Computed values

* H diffusion along the Σ11 (113)[1-10] symmetric tilt grain boundary in bcc Mo: RPBE (remark: the same calculation in r2SCAN missed its lab check) E$_{m}$(H_i) along [1-10] 0.30 eV, E$_{m}$(H_i) along [33-2] 1.09 eV